First-principles data

Compound; Symmetry; System; Functional; Remark; Result
Ga_Si near the Si3N4/Al0.25Ga0.75N polar-face interfaces; -; Al0.25Ga0.75N(0001) metal face/a-Si3N4 interface 1, 4.0 Å into the Si3N4, at a site bonded to 4 N; HSE06; "one site in one model; shallow levels aren't counted; its rebonding leaves an atom further out short of a bond"; "stable charge with the Fermi level at the VBM of Al0.25Ga0.75N 1 e; stable charge with the Fermi level at the CBM of Al0.25Ga0.75N -1 e"
the aqueous cleavage of the Si-Si bond of Si(NH2)3-SiH3 (a cluster model of silicon-rich nitride) by OH⁻; -; 3 further explicit waters, etchant at 1 mol/L, associative path; ωB97M-V/SMD//B3LYP-D4; this method missed its lab check; "Gibbs energy barrier at 25 °C (largest rise from the reactants or any minimum reached first) 57.8 kJ/mol; log10 of the Eyring rate per bond in s⁻¹ (25 °C, 1 mol/L of etchant) 2.7; log10 of the second-order Eyring rate constant per bond in L mol⁻¹ s⁻¹ (25 °C, dilute limit) 2.7"
reactant complex (RC) of the protolysis Ti(OH)I3(g) + H2O(g) → Ti(OH)2I2(g) + HI(g); -; spin multiplicity 1; PW6B95-D3(BJ)//ωB97X-D3(BJ); "not checked against measurements; a structure keeps a stray imaginary mode"; enthalpy at 298 K relative to the separated reactants -36.2 kJ/mol
F/Ir(100) with 13.6 F atoms nm⁻² adsorbed on the originally clean surface; -; 1.18 nm² surface cell; r²SCAN+rVV10; -; "mean Bader charge (added F bonded to 1 Ir) -0.47 e; mean F-Ir bond length (added F bonded to 1 Ir) 1.872 Å"
pristine (10-10) facet of β-phase Si3N4; -; "Cl atom (in BCl2; bonded to B; one of 2 alike) of reacted BCl3 (split into BCl2 (on N) and Cl (on Si)), adsorption density 0.76 nm⁻²"; r²SCAN on r²SCAN+rVV10 geometries; other products may be lower; "Bader charge of Cl (ground state) -0.70 e; Bader charge of Cl (with the core hole, counting its charge) 0.03 e; adsorbate's gain of Bader electrons with the core hole (which overstates the charge transfer) 0.21; range of the initial-state Cl 2p3/2 shifts over the like atoms (highest less lowest) 0.14 eV"
uncovered (111) face of platinum; -; "Cl atom (in Cl4W; bonded to W; one of 3 alike) of the adsorbed product of the step WCl5 → WCl4* + Cl*, adsorption density 0.94 nm⁻²"; r²SCAN on r²SCAN+rVV10 geometries; "the program warned about the relaxation's electronic state; the product may have lower forms"; "Bader charge of Cl (ground state) -0.44 e; Bader charge of Cl (with the core hole, counting its charge) 0.05 e; adsorbate's gain of Bader electrons with the core hole (which overstates the charge transfer) 0.78; range of the initial-state Cl 2p3/2 shifts over the like atoms (highest less lowest) 0.13 eV"
amorphous In-Zn-O with In:Zn = 1:2; -; "O atom (bonded to 2 In and 2 Zn; 3.44 Å from the defect) at interstitial H (charge -1; as a hydroxyl; nearest metals In at 2.5 Å, In at 2.6 Å, In at 2.8 Å, In at 2.9 Å and In at 3.3 Å)"; r2SCAN; "not checked against measurements; a learned potential made the glass; metals trap two of the electrons, and in HSE06 such forms are almost never as stable as charge +1; includes a lasting rearrangement of the glass; without the cell's charged background, about 0.2 eV higher per unit of positive charge; with the core hole its sign may differ"; "initial-state O 1s binding-energy shift (relative to its element's mean in the defect-free film) -0.14 eV; initial-state O 1s binding-energy shift (relative to the same atom without the defect) 0.08 eV"
rearranged form of amorphous InGaZnO4 with OH, then modified (added HF: 5.2 per nm²); -; recoil ejection of F from the surface, kick along the outward normal to the F atom, which has 1 F-Zn bond to the surface and lies 0.69 Å below the highest atom, 1.16 nm² cell at 0 K, one trajectory after a recoil of 6.383 eV; r²SCAN molecular dynamics; "the fragment may still share charge with the slab where its flight was stopped; a learned potential made the glass"; "force pulling the F back (at 6.78 fs) 1.35 eV/Å; force pulling the F back (at 13.95 fs) 1.39 eV/Å; force pulling the F back (at 20.32 fs) 1.22 eV/Å; force pulling the F back (at 28.45 fs) 1.41 eV/Å; force pulling the F back (at 37.25 fs) 1.46 eV/Å; force pulling the F back (at 46.25 fs) 1.07 eV/Å"
monoclinic HfO2; P21/c; C on O's site next to Ta on Hf's site, in its lowest form at each charge; HSE06; not checked against measurements; "relaxation volume (charge -1, Fermi level at the valence band top) 1.9 Å³; relaxation volume (charge -1, Fermi level at the conduction band bottom) 1.9 Å³; slope of the formation energy with tensile biaxial strain in the (001) plane (charge -1, Fermi level at the valence band top) -25 meV/%; slope of the formation energy with tensile strain under uniaxial stress along [100] (charge -1, Fermi level at the valence band top) -46 meV/%"
hexagonal La2O3; P-3m1; Zr on La's site next to interstitial O, charge -1, atom: O with 1 Zr at 2.05 Å and 3 La at 2.49 to 2.57 Å, 2.0 Å from the defect; r²SCAN ΔSCF; such values missed their lab check; "core-level O 1s binding-energy shift (relative to the same site in the perfect crystal) 0.35 eV; core-level O 1s binding-energy shift (relative to the mean over O's sites in the perfect crystal) 0.48 eV; initial-state part of the O 1s shift (relative to the same site in the perfect crystal) 0.30 eV; final-state (screening) part of the O 1s shift (relative to the same site in the perfect crystal) 0.05 eV"
the gas-phase protolysis NiCl2 + HN(CH3)2 → Ni(N(CH3)2)Cl + HCl; -; -; r²SCAN-D4//ωB97X-D3(BJ); the same calculation in ωB97M-V missed its lab check on transition metals' reaction enthalpies; reaction enthalpy at 298 K 48.6 kJ/mol
RhSi; Pnma; V_Si–Br complex, Br coordinated by 6 Rh and 4 Si, vacancy formation energy included, Br from HBr releasing H2, removed Si referenced to elemental Si; RPBE on rescaled r²SCAN geometries; not checked against measurements; "solution energy (without zero-point energy) 4.12 eV; solution energy (with zero-point energy from r2SCAN) 4.12 eV"